Simulation summary

- SiBr4* → SiBr3* + Br* on the Si-terminated tetragonal MoSi2(112) surface: rev-vdW-DF2 (remark: this method missed its lab check) reaction barrier measured from the adsorbed reactant 0.37 eV, transition-state energy referenced to the vapor-phase reactant -0.17 eV
- reaction SiClI2* → SiClI* + I* on Ru/Si-terminated CsCl-type RuSi(110): RPBE//rev-vdW-DF2 reaction barrier measured from the adsorbed reactant 0.45 eV
- H-transfer step from adsorbed CH3CN to the Co(0001) surface, CH3CN* → CH2CN* + H*: optB88-vdW//rev-vdW-DF2 (remark: the same calculation in rev-vdW-DF2 missed its lab check) reaction barrier measured from the adsorbed reactant 0.96 eV, transition-state energy referenced to the vapor-phase reactant -0.69 eV
- the reaction Al(C2H5)Br2* → AlBr2* + C2H5* on Al-terminated Al3Ta(110): optB88-vdW//rev-vdW-DF2 (remark: the same calculation in rev-vdW-DF2 missed its lab check; the saddle is mainly another motion than the bond's breaking) reaction barrier measured from the adsorbed reactant 0.61 eV, transition-state energy referenced to the vapor-phase reactant -1.53 eV